Calculated properties

Within HSE, the (110) face of Li2CaBr4 (C2/m, no. 12) (8.1 Å film) is found to have an E_vac − E_CBM of 2.2 eV.
Within HSEsol+SOC, the (100) face of Ga2BAs2Sb (Imm2, no. 44) (5.8 Å film) is found to have an E_vac − E_CBM of 4.8 eV.
Within GGA-PBEsol, the (100) face of SrSnS2 (P2_1/m, no. 11) (8.4 Å film) is found to have an E_vac − E_CBM of 3.2 eV.
Within SG4, the (001) surface of IrPTe (P213) (9.0 Å film) is found to have an E_vac − E_CBM of 4.6 eV.
The (100) surface of arsenopyrite-type RhP2 (P21/c) (15.8 Å film) was studied in GGA-PBEsol, where its E_vac − E_CBM equals 5.2 eV.
The (11-20) face of calcium zinc oxysulfide (P6_3mc, no. 186) (3.7 Å film) was studied in HSEsol, where its E_vac − E_CBM equals 2.1 eV.
The (100) face of K2PtAs2 (Cmcm, no. 63) (6.3 Å film) was studied in DFT-LDA, where its E_vac − E_CBM equals 0.7 eV.
Within HSE06+D3(BJ), an atomically thin sheet of IrSF (P3m1, no. 156) (2 layers) (remark: doubtful) is found to have an E_vac − E_CBM of 3.6 eV.
Within HSE, the (100) face of ordered Mg0.4Cd0.6Se0.4Te0.6 (I-4m2, no. 119) (8.9 Å film) is found to have an E_vac − E_CBM of 3.7 eV.
The (11-20) face of tristrontium dibismuthide (P-3m1, no. 164) (5.6 Å film) was studied in r²SCAN+SOC, where its E_vac − E_CBM equals 2.7 eV.
The (100) face of AgPSe (Pnma, no. 62) (6.1 Å film) was studied in HISS+SOC (remark: doubtful), where its E_vac − E_CBM equals 4.7 eV.
Within DFT-LDA, the (110) face of cesium hexachloroselenate (Fm-3m, no. 225) (14.5 Å film) is found to have an E_vac − E_CBM of 4.2 eV.
Within revTPSS, the (101) face of magnesium sulfide (P4_2/mnm, no. 136) (10.5 Å film) is found to have an E_vac − E_CBM of 2.9 eV.
Within r²SCAN+rVV10, an atomically thin sheet of Cu2SnCl6 (R3, no. 146) (2 layers) (remark: doubtful) is found to have an E_vac − E_CBM of 4.8 eV.
Within EV93, the (010) surface of Tl2HfSe3 (P21/m) (5.9 Å film) is found to have an E_vac − E_CBM of 3.2 eV.
Within vdW-DF2, a sheet of Hf2ZrTiS8 (Pm) (1 layer) is found to have an E_vac − E_CBM of 5.6 eV.
The (100) face of Sc2Ga3AlN6 (C2/m, no. 12) (13.6 Å film) was studied in HISS+SOC, where its E_vac − E_CBM equals 2.3 eV.
The (11-20) face of KRhSe2 (R-3m, no. 166) (9.6 Å film) was studied in HSE, where its E_vac − E_CBM equals 3.2 eV.
The (001) face of silver sulfite (P2_1/c, no. 14) (9.4 Å film) was studied in mTASK, where its E_vac − E_CBM equals 1.9 eV.
The (11-20) face of RbCoBiCl6 (P312, no. 149) (10.0 Å film) was studied in HSE, where its E_vac − E_CBM equals 3.6 eV.
The neutral point defect V_S (site 2 of 5) in a sheet of ordered Sn0.8Ge0.2SSe (30-atom cell) was studied in HSE (remark: doubtful), where its E_vac − E_CBM equals 5.0 eV.
Within SCAN, the (110) face of In2SbBi (I-42d, no. 122) (9.4 Å film) is found to have an E_vac − E_CBM of 4.0 eV.
Within HSE, the (001) face of perovskite manganese titanate (10.2 Å film) (remark: not the ground state) is found to have an E_vac − E_CBM of 3.1 eV.
The (001) face of ScAsSe (Pnma, no. 62) (9.0 Å film) was studied in HSE, where its E_vac − E_CBM equals 4.3 eV.
Within r²SCAN+D3(BJ), the (100) face of ScZrTaO6 (P4_2nm, no. 102) (4.8 Å film) is found to have an E_vac − E_CBM of 3.6 eV.
Within r²SCAN, the (100) face of Rb2NiCl5 (I4mm, no. 107) (14.1 Å film) is found to have an E_vac − E_CBM of 6.0 eV.
A sheet of HfTiPt2Se8 was studied in rMS-RPBEl (remark: doubtful), where its E_vac − E_CBM equals 4.3 eV.
Within GGA-PBEsol, the (010) surface of SrScCuTe3 (P21/m) (6.3 Å film) is found to have an E_vac − E_CBM of 3.9 eV.
Within BEEF-vdW, a slab model of the (11-20) surface of FrLuSe2 (about 8 Å thick (on the ordered crystal's own axes), with Cs for the outermost Fr) is found to have an E_vac − E_CBM of 2.4 eV.
The (010) surface of Ga2PSb (Cm) (4.1 Å film) was studied in r²SCAN, where its E_vac − E_CBM equals 3.7 eV.
The (11-20) surface of Y2NiZnO6 (R-3) (5.4 Å film) was studied in HISS, where its E_vac − E_CBM equals 5.4 eV.
Within r²SCAN+rVV10, the neutral point defect Pd_Fe in a sheet of FePd2O6 (36-atom cell) (remark: doubtful: the cells may differ in a second way, such as a distortion that only some of them made, so their differences needn't come from the stated change) is found to have an E_vac − E_CBM of 7.0 eV.